Calculated properties

Task: estimate the HSE06 result for Ba₃Ca₂N₆Si₂ (C2/c, No. 15).
Answer: computed energy band gap 2.63 eV

Q: What does r2SCAN give for Cr2Ni9Rh (P4/mmm)?
A: The density of states at the Fermi level is 1.08 per eV per atom.

Q: What does r²SCAN+rVV10 give for CaBr₂·2H₂O (C2/m, No. 12)?
A: The energy above the convex hull is 11 meV per atom, the cohesive energy Ec is 3.75 eV atom⁻¹ and the density is 2.66 g cm⁻³.

Task: estimate the r²SCAN+rVV10 result for Rb2MgCdAs2 (P-4m2).
Answer: compression modulus 29 GPa

Q: What does r²SCAN+rVV10 give for the rubidium potassium phosphide RbK₂P (Fm3̄m, No. 225)?
A: The computed direct band gap is 1.68 eV.

Q: What does r2SCAN give for the bismuth magnesium hafnium oxide BiMg₂HfO₆ (R3, No. 146)?
A: The conduction-band density-of-states effective mass is 0.43 m_0, the electron effective density of states (Nc) at room temperature is 7.1e+18 cm^-3, the ΔE to next CB (same spin) is 4.32 eV, the spin splitting between the conduction band edges is 4.02 eV, the hole effective mass mh* is 4.9 m_0 and the m*_DOS,h is 10 m_0.

Task: estimate the r2SCAN result for GeNi₅Sb (P4/mmm, No. 123).
Answer: width of the hyperbolic frequency range 0.00 eV and mean imaginary part of the interband dielectric function from 800 to 2500 nm 52

Q: What does r2SCAN give for the titanium vanadium germanide Ti₈VGe₂ (C2/m, No. 12)?
A: The Ti 3d projected DOS at the Fermi level (states/eV per Ti atom) is 0.91, the V 3d projected DOS at the Fermi level (states/eV per V atom) is 0.55, the Ge 4s projected DOS at the Fermi level (states/eV per Ge atom) is 0.013 and the Ge 4p projected DOS at the Fermi level (states/eV per Ge atom) is 0.13.